Computed values

| Crystal | Space group | Theory | Average electron effective mass [m_0] |
|---|---|---|---|
| CaIPZn | R-3m, #166 | r²SCAN+rVV10 | 0.21 |
| H7IrMg2 | R-3m, #166 | r2SCAN meta-GGA | 0.62 |
| La2NaPaS6 | R3, #146 | r²SCAN+rVV10 | 26.00 |
| CH5BN2S | Pnma, #62 | r²SCAN+rVV10 | 0.80 |
| CH3NH3SnCl3 | Pm | r²SCAN+rVV10 | 0.96 |
| Al2Se4Zn | Pm, #6 | r²SCAN+rVV10 | 0.20 |
| BaYS2F | P4/mmm | r²SCAN+rVV10 | 0.40 |
| GeO | Pmn21 | r²SCAN+rVV10 | 0.42 |
| Ca2Mg2GeSi | P4mm | r2SCAN meta-GGA | 0.40 |
| FTeY | P4/nmm, #129 | r2SCAN meta-GGA | 0.35 |
| AlF6NiPd | C2/c, #15 | r²SCAN+U | 9.80 |
| CrO4W | Pc, #7 | r²SCAN+U | 1.50 |
| Ag3Cd2Cl8 | C2/m, #12 | r²SCAN+rVV10 | 8.80 |
| C3H7O5P | P21/c, #14 | r²SCAN+rVV10 | 5.90 |
| NiO6PdTe | P42nm, #102 | r²SCAN+U | 0.78 |
| CrI6U | C2/m, #12 | r²SCAN+U+rVV10 | 3.20 |